Q: What does ωB97M-V//ωB97X-D3(BJ) give for electron-impact cracking of FeOCl₂ gas to FeOCl⁺ + Cl + 2e⁻ (remark: not checked against measurements)?
A: The thermochemical reaction threshold ΔE(0 K) is 12.69 eV.

Task: estimate the r2SCAN-D4//ωB97X-D3(BJ) result for the gas-phase ion-pair formation e⁻ + MoCpBr → MoBr⁺ + Cp⁻ + e⁻ (remark: not checked against measurements).
Answer: thermochemical reaction threshold ΔE(0 K) 10.10 eV

Task: estimate the ωB97M-V//ωB97X-D3(BJ) result for gas-phase MoCl₅⁺ production via e⁻ + MoCl₅(NCO) → MoCl₅⁺ + NCO + 2e⁻ (remark: not checked against measurements).
Answer: thermochemical reaction threshold ΔE(0 K) 10.73 eV

Q: What does r2SCAN-D4//ωB97X-D3(BJ) give for the electron-induced heterolytic cleavage ReO₂(NH₂) → ReO(NH₂)⁺ + O⁻ in the gas phase (remark: not checked against measurements)?
A: The thermochemical reaction threshold ΔE(0 K) is 13.77 eV.

Task: estimate the ωB97M-V//ωB97X-D3(BJ) result for the gas-phase dissociative ionization e⁻ + SeOF → SeO + F⁺ + 2 e⁻ (remark: not checked against measurements).
Answer: thermochemical reaction threshold ΔE(0 K) 20.85 eV

Task: estimate the ωB97M-V//ωB97X-D3(BJ) result for the electron-induced heterolytic cleavage AlI₃ → AlI₂⁺ + I⁻ in the gas phase (remark: not checked against measurements).
Answer: thermochemical reaction threshold ΔE(0 K) 7.53 eV

Task: estimate the r2SCAN-D4//ωB97X-D3(BJ) result for electron-impact cracking of RuH₂ gas to RuH⁺ + H + 2e⁻ (remark: not checked against measurements; a ground state's spin is unsure).
Answer: thermochemical reaction threshold ΔE(0 K) 10.98 eV

Q: What does PBE0-D3(BJ)//ωB97X-D3(BJ) give for the gas-phase dissociative ionization e⁻ + MoO(Me-amd)2 → Mo(Me-amd)2 + O⁺ + 2 e⁻ (Me-amd: N,N'-dimethylacetamidinato) (remark: not checked against measurements)?
A: The thermochemical reaction threshold ΔE(0 K) is 20.56 eV.

Task: estimate the r2SCAN-D4//ωB97X-D3(BJ) result for the gas-phase dissociative ionization e⁻ + Ta(vinyl)Cl4 → Ta(vinyl)Cl3⁺ + Cl + 2 e⁻ (remark: not checked against measurements).
Answer: thermochemical reaction threshold ΔE(0 K) 10.55 eV

Task: estimate the CCSD(T)//ωB97X-D3(BJ) result for the gas-phase dissociative electron attachment e⁻ + Si(vinyl)F → Si(vinyl) + F⁻ (remark: not checked against measurements).
Answer: thermochemical reaction threshold ΔE(0 K) 2.95 eV

Task: estimate the ωB97M-V//ωB97X-D3(BJ) result for gas-phase negative ion formation via e⁻ + GeF(OH)₂ → Ge(OH)₂ + F⁻ (remark: not checked against measurements).
Answer: thermochemical reaction threshold ΔE(0 K) -0.30 eV

Q: What does r2SCAN-D4//ωB97X-D3(BJ) give for the gas-phase dissociative ionization e⁻ + AlMe2(NHMe) → AlMe2 + NHMe⁺ (rearranged) + 2 e⁻ (remark: not checked against measurements)?
A: The thermochemical reaction threshold ΔE(0 K) is 10.26 eV.

Task: estimate the PBE0-D3(BJ)//ωB97X-D3(BJ) result for the gas-phase dissociative electron attachment e⁻ + GeOF → GeF + O⁻ (remark: not checked against measurements).
Answer: thermochemical reaction threshold ΔE(0 K) 2.61 eV

Q: What does PBE0-D3(BJ)//ωB97X-D3(BJ) give for the gas-phase dissociative electron attachment e⁻ + InMe(OtBu) → In(OtBu)⁻ + CH3 (remark: not checked against measurements)?
A: The thermochemical reaction threshold ΔE(0 K) is 0.45 eV.

Q: What does r2SCAN-D4//ωB97X-D3(BJ) give for the gas-phase dissociative electron attachment e⁻ + SiCl(OMe)3 → Si(OMe)3⁻ + Cl (remark: not checked against measurements)?
A: The thermochemical reaction threshold ΔE(0 K) is 3.81 eV.

Q: What does r2SCAN-D4//ωB97X-D3(BJ) give for the gas-phase dissociative ionization e⁻ + CFClBrI → CFBrI + Cl⁺ + 2 e⁻?
A: The thermochemical reaction threshold ΔE(0 K) is 16.01 eV.

Task: estimate the CCSD(T)//ωB97X-D3(BJ) result for the gas-phase dissociative electron attachment e⁻ + BH2(PH3) → BH(PH3) + H⁻ (remark: not checked against measurements).
Answer: thermochemical reaction threshold ΔE(0 K) 3.47 eV

Q: What does r2SCAN-D4//ωB97X-D3(BJ) give for the electron-induced heterolytic cleavage ScCl₃(OH₂) → ScCl₂(OH₂)⁺ + Cl⁻ in the gas phase (remark: not checked against measurements)?
A: The thermochemical reaction threshold ΔE(0 K) is 7.90 eV.

Q: What does B2GP-PLYP-D3(BJ)//ωB97X-D3(BJ) give for the gas-phase ion-pair formation e⁻ + RuH2(PF3)4 → RuH2(PF3)3⁺ (rearranged) + PF3⁻ + e⁻ (remark: not checked against measurements)?
A: The thermochemical reaction threshold ΔE(0 K) is 10.63 eV.

Task: estimate the ωB97M-V//ωB97X-D3(BJ) result for the electron-induced heterolysis NH₂OH → NH₂⁺ + OH⁻ in the gas phase (parent molecule: hydroxylamine) (remark: not checked against measurements).
Answer: thermochemical reaction threshold ΔE(0 K) 12.08 eV

Task: estimate the CCSD(T)//ωB97X-D3(BJ) result for the gas-phase dissociative ionization e⁻ + MgH(iPr) → MgH⁺ + iPr + 2 e⁻ (remark: not checked against measurements).
Answer: thermochemical reaction threshold ΔE(0 K) 9.15 eV

Task: estimate the CCSD(T)//ωB97X-D3(BJ) result for the dissociative (e,2e) ionization of gas-phase Ga(SiH₃)₂ to SiH₃⁺ and neutral Ga(SiH₃) (remark: not checked against measurements).
Answer: thermochemical reaction threshold ΔE(0 K) 9.50 eV

Task: estimate the ωB97M-V//ωB97X-D3(BJ) result for the gas-phase ion-pair formation e⁻ + AuMe2 → AuMe⁺ + CH3⁻ + e⁻ (remark: not checked against measurements).
Answer: thermochemical reaction threshold ΔE(0 K) 10.23 eV

Q: What does CCSD(T)//ωB97X-D3(BJ) give for the gas-phase dissociative electron attachment e⁻ + SiH3(NEt2) → SiH2(NEt2) + H⁻ (remark: not checked against measurements)?
A: The thermochemical reaction threshold ΔE(0 K) is 3.06 eV.